Computed values

| Compound | Space group | Theory | Result |
|---|---|---|---|
| Rb2NbSeBr5 | I4mm | PET-MAD-S 1.6 (machine-learned potential) | shear modulus (Hill average) 6.14 GPa; Young's modulus (Hill average) 16.12 GPa; elastic constant C11 28.50 GPa; elastic constant C12 5.48 GPa; elastic constant C13 10.68 GPa; elastic constant C33 18.51 GPa |
| LaTi₂SnC | P4/mmm | PET-OMat-S (machine-learned potential) | shear modulus (Hill average) 46.57 GPa; Young's modulus (Hill average) 119.6 GPa; elastic constant C11 188.5 GPa; elastic constant C12 94.45 GPa; elastic constant C13 30.97 GPa; elastic constant C33 157.9 GPa |
| MgPb₂SnTe₄ | P2/m | PBEsol | shear modulus (Hill average) 25.37 GPa; Young's modulus (Hill average) 64.35 GPa; Poisson's ratio (Hill average) 0.268; longitudinal speed of sound in a polycrystal 3.345 km/s; transverse speed of sound in a polycrystal 1.883 km/s; elastic Debye temperature 198.6 K |
| InGaAlAs3 | P3m1 | PBEsol | shear modulus (Hill average) 35.08 GPa; Young's modulus (Hill average) 89.10 GPa; elastic constant C11 116.1 GPa; elastic constant C12 40.03 GPa; elastic constant C13 34.82 GPa |
| ordered Ga₀.₂₅Al₀.₇₅P₀.₅Sb₀.₅ | R3m | PBEsol | shear modulus (Hill average) 33.34 GPa; Young's modulus (Hill average) 85.24 GPa; elastic constant C11 110.9 GPa; elastic constant C12 42.96 GPa; elastic constant C13 34.63 GPa; elastic constant C33 131.5 GPa |
| Tl₂SbBi | I4̄2d | PET-MAD-S 1.6 (machine-learned potential) | shear modulus (Hill average) 12.96 GPa; Young's modulus (Hill average) 34.82 GPa; elastic constant C11 46.68 GPa; elastic constant C12 32.09 GPa; elastic constant C13 32.32 GPa; elastic constant C33 46.37 GPa |
| K₂RbIrH₆ | Fm3̄m | PET-OMAD-S+D3(BJ) (machine-learned potential) | shear modulus (Hill average) 18.07 GPa; Young's modulus (Hill average) 45.70 GPa; elastic constant C11 78.74 GPa; elastic constant C12 9.11 GPa; elastic constant C44 11.28 GPa; highest zone-centre vibration of the computed cell 2189 cm⁻¹ |
| ScFClI | R3m | rVV10 | shear modulus (Hill average) 14.01 GPa; Young's modulus (Hill average) 37.29 GPa; elastic constant C11 94.14 GPa; elastic constant C12 58.64 GPa; elastic constant C13 11.96 GPa |
| CdPb₃Ga₄O₁₀ | P1 | PBEsol | shear modulus (Hill average) 28.30 GPa; Young's modulus (Hill average) 68.43 GPa; Poisson's ratio (Hill average) 0.209; longitudinal speed of sound in a polycrystal 3.254 km/s; transverse speed of sound in a polycrystal 1.974 km/s |
| BaSr3Au4Sn2 | C2 | SevenNet-l3i5 (machine-learned potential) | shear modulus (Hill average) 11.54 GPa; Young's modulus (Hill average) 31.56 GPa; highest zone-centre vibration of the computed cell 105.6 cm⁻¹; energy of mixing from Ba2Au2Sn and Sr2Au2Sn in the Immm structure 4.030 meV/atom; Poisson's ratio (Hill average) 0.367; longitudinal speed of sound in a polycrystal 2.617 km/s |
| SnZr₃SSe₇ | P3m1 | rVV10 | shear modulus (Hill average) 20.65 GPa; Young's modulus (Hill average) 51.87 GPa; elastic constant C11 106.4 GPa; elastic constant C12 25.63 GPa; elastic constant C13 12.83 GPa |
| CSi₂Ge₂ | Cm | PET-MAD-S 1.6 (machine-learned potential) | shear modulus (Hill average) 71.85 GPa; Young's modulus (Hill average) 176.3 GPa; Poisson's ratio (Hill average) 0.227; Vickers hardness (empirical estimate) 10.85 GPa; longitudinal speed of sound in a polycrystal 6.918 km/s; transverse speed of sound in a polycrystal 4.113 km/s |
| MgSnPAs | R3m | MACE-MPA-0 (machine-learned potential) | shear modulus (Hill average) 13.77 GPa; Young's modulus (Hill average) 37.63 GPa; elastic constant C11 83.52 GPa; elastic constant C12 46.96 GPa; elastic constant C13 25.95 GPa; elastic constant C33 67.25 GPa |
| Nb2TiMo | F-43m | PET-OMAD-S (machine-learned potential) | shear modulus (Hill average) 25.62 GPa; Young's modulus (Hill average) 72.82 GPa; elastic constant C11 208.8 GPa; elastic constant C12 126.8 GPa; elastic constant C44 18.52 GPa; Poisson's ratio (Hill average) 0.421 |
| PdAg₂I₆ | P3̄1m | WC | shear modulus (Hill average) 6.81 GPa; Young's modulus (Hill average) 19.48 GPa; elastic constant C11 55.00 GPa; elastic constant C12 37.42 GPa; elastic constant C13 43.83 GPa; elastic constant C33 56.59 GPa |
| CuAg | Fd3̄m | EAM (force field) | shear modulus (Hill average) 34.43 GPa; Young's modulus (Hill average) 93.88 GPa; elastic constant C11 136.8 GPa; elastic constant C12 103.5 GPa; elastic constant C44 55.71 GPa; Poisson's ratio (Hill average) 0.363 |